We ran DD-PBE0 on HSE06 geometries on Y on Ge's site in α-quartz GeO2 [P3121] (charge 0, spin 1/2, about C1 symmetry, nucleus: Ge with 4 O at 1.74 Å, 3.69 Å from the atom with the most spin) (remark: a lower, rearranged state exists; the sign means little, as η is near 1) and found that its CQ(⁷³Ge) is 11.3 MHz.